Task: estimate the DFT (r2SCAN) result for lithium orthotantalate (space group I-43m).
Answer: self-trapping energy of the electron polaron 0.69 eV, electron polaron level below the CBM 2.03 eV and depth of the small electron polaron state localised on tantalum 2.03 eV

Task: estimate the DFT (r2SCAN) result for Cs2WO4 (space group Pnma).
Answer: self-trapping energy of the electron polaron 1.05 eV, electron polaron level below the CBM 2.68 eV and depth of the small electron polaron state localised on tungsten 2.68 eV

Q: What does r2SCAN+rVV10 give for TlBiO2 (space group C2/c) (remark: no self-trapped carrier was found)?
A: The self-trapping energy of the electron polaron is 0.00 eV.

Q: What does DFT (r2SCAN) give for CaVO3(OH) (space group P1)?
A: The self-trapping energy of the electron polaron is 1.50 eV, the electron polaron level below the CBM is 3.25 eV and the depth of the small electron polaron state localised on vanadium is 3.25 eV.

Q: What does DFT (r2SCAN) give for rubidium molybdate (space group C2/m)?
A: The self-trapping energy of the electron polaron is 0.93 eV, the electron polaron level below the CBM is 2.19 eV and the depth of the small electron polaron state localised on molybdenum is 2.19 eV.

Q: What does DFT (r2SCAN) give for Na3ScV2O8 (space group C2/m)?
A: The self-trapping energy of the electron polaron is 0.67 eV and the electron polaron level below the CBM is 1.77 eV.

Task: estimate the DFT (r2SCAN) result for brannerite-type magnesium metavanadate (space group C2/m).
Answer: self-trapping energy of the electron polaron 0.42 eV, electron polaron level below the CBM 1.13 eV and electron hopping activation energy Ea 0.11 eV

Task: estimate the DFT (r2SCAN) result for palmierite-type strontium orthovanadate.
Answer: self-trapping energy of the electron polaron 0.85 eV, electron polaron level below the CBM 2.00 eV and depth of the small electron polaron state localised on vanadium 2.00 eV

Q: What does DFT (r2SCAN) give for RbAcTiO4 (space group P212121)?
A: The self-trapping energy of the electron polaron is 1.05 eV, the electron polaron level below the CBM is 2.34 eV and the depth of the small electron polaron state localised on titanium is 2.34 eV.

Q: What does DFT (r2SCAN) give for ordered K1.5Na0.5MoO4 (space group C2/c)?
A: The self-trapping energy of the electron polaron is 1.05 eV, the electron polaron level below the CBM is 2.34 eV and the depth of the small electron polaron state localised on molybdenum is 2.34 eV.

Q: What does DFT (r2SCAN) give for sodium molybdate (space group I-42d)?
A: The self-trapping energy of the electron polaron is 0.98 eV, the electron polaron level below the CBM is 2.39 eV and the depth of the small electron polaron state localised on molybdenum is 2.39 eV.